Simulation summary

Within r²SCAN, a Zn atom (bonded to 3 O; to 4 O without the defect; 2.62 Å from the defect) at an O vacancy holding two H (charge +2; as one H on metal and a hydroxyl; the missing O was bonded to 2 Ga and 2 Zn; nearest metals Ga at 1.8 Å, Ga at 1.9 Å, Zn at 2.6 Å, Zn at 3.4 Å and Zn at 3.6 Å) in a-InGaZnO4 at a low density of 5.24 g/cm³ (remark: not checked against measurements; a learned potential made the glass; includes a lasting rearrangement of the glass; without the cell's charged background, about 0.2 eV higher per unit of positive charge; with the core hole its sign may differ) is found to have an initial-state chemical shift of the Zn 1s binding energy from its mean in the defect-free film of 1.03 eV and a change in the atom's initial-state Zn 1s binding energy on introducing the defect of 0.35 eV.